Simulation summary

With r²SCAN ΔSCF on r²SCAN+rVV10 geometries, we obtain for a surface N atom (bonded to 2 H and Si, and to Hf of the adsorbate; 0.2 Å above the adsorbate-free surface's top heavy atom) beside the adsorbed product of the step N-H* + HfCp(NMe2)3 → N-Hf(NMe2)3* + CpH on NH2- and NH-covered beta-phase Si3N4(0001) (6.0 and 6.0 per nm², respectively) (θ = 0.67 nm⁻²) (remark: its lab check passed, but had no case like this; the product may have lower forms) a N 1s BE (vs. E_vac of the adsorbate-free surface, one-point calibration to experiment) of 402.62 eV, a ΔBE(N 1s) vs. the substrate peak of 2.20 eV, an initial-state contribution to the N 1s core-level shift relative to the substrate peak of 1.49 eV and a N 1s XPS shift due to final-state effects, measured from the substrate's own peak of 0.71 eV.